With DFT-r2SCAN, we obtain for a (100)-cut slab of Co2PtNi3Al6 (about 12 Å thick ({102} on the underlying tetragonal axes)) (remark: doubtful) a work function of 4.8 eV.
With DFT (LDA), we obtain for neutral sulfur on the tellurium site (site 2 of 2) in Ge7S2Se3Te2 (Cm) (42-atom cell) a computed widest gap near the Fermi level of 0.208 eV and a computed gap between filled and empty levels of 0.208 eV.
With vdW-DF-cx, we obtain for the (100) surface plane of Ta3Mo (Pmma) (11.5 Å film) (remark: doubtful: it includes the strain energy of another functional's geometry) a surface energy of 3.1 J/m2.
With DFT (LDA), we obtain for the (0001) surface plane of Mn3Sn (P63/mmc) (6.4 Å film) a net moment of 1.2 μB/atom.